Computed values

## a free-standing (-111) film of 6 cation layers cut from monoclinic (P21/c) HfO2, bare, doped with 1 Be for Hf and 1 O vacancy per 44 Å² cell, dopants in the middle layers
r2SCAN+rVV10 results
remark: not checked against measurements
mean change on doping in the bond vectors of cation layer 1 (counted from the surface, mean of both faces): 0.02 Å
mean change on doping in the bond vectors of cation layer 2 (counted from the surface, mean of both faces): 0.06 Å
mean change on doping in the bond vectors of cation layer 3 (counted from the surface, mean of both faces): 0.32 Å

## near-interface Si dangling bond backed by three Si, SiO2 on Si(001), 0.7 Å into the Si from interface 2, total charge 0, reaction: Si-F + H2O → Si-OH + HF
RPBE results
remark: one path at one site in one model; not checked against measurements
energy of the initial state relative to the neutral passivated site alone and H2O in the gas: 0.38 eV
energy of the transition state relative to the neutral passivated site alone and H2O in the gas: 1.41 eV
energy of the final state relative to the neutral passivated site alone and H2O in the gas: 0.57 eV

## Gd_Hf defect at the head-to-tail 90° (011) domain wall in Pca21 Hf0.5Zr0.5O2, a twin that exchanges b and c, by the operation (a,c,b), cations ordered in planes that alternate along a, charge -1, defect at (0, 0, 0) of the non-polar parent's cell, one defect per 75 Å² of wall
r2SCAN+rVV10 results
shortest bond of Gd (at its best place at the wall): 2.17 Å
Bader charge of Gd (at its best place at the wall): 2.20 e
shortest bond of Gd (in its preferred domain): 2.17 Å
Bader charge of Gd (in its preferred domain): 2.20 e

## otherwise H-covered Si(110), band of the rock of GeH2 bonded to Ge and Si (mixed with the rock of GeH3 bonded to Ge; one mode per cell) at the reacting site after the step Ge2H6(g) → Ge2H5* + H* (at two bonded surface atoms (bare Si and bare Si)), 1.3 nm² cell
r2SCAN+rVV10 results
remark: the product may have lower forms; less sure, as it couples to atoms that were held
harmonic wavenumber: 318 cm-1
harmonic wavenumber with D in place of H: 228 cm-1

## Ag interstitial in a-Al2O3, Fermi level at the middle of the band gap
r2SCAN results
remark: not checked against measurements; a learned potential made the glass
most stable charge state: 1 e

## BN (space group F-43m), vanadium (V, which isn't a vacancy) on B's site, charge -1, spin 3/2, about C3v symmetry, nucleus: N with 3 B at 1.50 to 1.51 Å and 1 V at 1.86 Å, 1.86 Å from the atom with the most spin, mean of 3 alike
DD-PBE0 on HSE06 geometries results
isotropic ¹⁴N hyperfine coupling a: -2.96 MHz
axial ¹⁴N hyperfine coupling b (A∥ = a + 2b): -0.30 MHz
quadrupole coupling eQVzz/h of ¹⁴N: -2.57 MHz
net spin on the atom (in its Voronoi cell): 0.041 electrons

## rutile tin dioxide (space group P42/mnm), S_O, charge +1, spin 1/2, about C2v symmetry, nucleus: S with 3 Sn at 2.36 to 2.40 Å, part of the defect and with the most spin
PBEsol on HSE06 geometries results
remark: this charge is never the stable one
quadrupole coupling eQVzz/h of ³³S: -17.2 MHz
net spin on the atom (in its Voronoi cell): 0.578 electrons

## zincblende GeSi (space group F-43m), Sc_Si, at the chemical-potential limit giving the lowest formation energy, Δμ(Sc) = -1.79 eV, Δμ(Si) = 0 eV (elemental references)
r2SCAN with HSE06 band edges results
remark: not checked against measurements
formation energy with Fermi level at valence band top (charge -2): 5.22 eV